Na2LiP3O9·4H2O in P-1 by DFT-r2SCAN → elastic stiffness C24 -2.1 GPa, elastic stiffness C25 2.9 GPa, elastic stiffness C26 3.9 GPa, elastic stiffness C34 -3.6 GPa, elastic stiffness C35 -1.3 GPa, elastic stiffness C36 2.8 GPa
PtAg2Au6 in C2/m by DFT-r2SCAN → DOS(E_F) (with SOC) 0.30 per eV per atom
Ba3Nb2VO9 in P-3m1 by r2SCAN+U → band gap pressure coefficient -33.6 meV/GPa, calculated dE_g/d ln V 4.91 eV, calculated a_V (lowest direct gap) 4.41 eV, d ln μ/d ln V of the magnetic moment μ 0.47, bulk modulus −V(∂P/∂V) 146 GPa
La5O4(SeO3)2Br3 in C2/m by DFT-r2SCAN → volume 19.1 Å³ per atom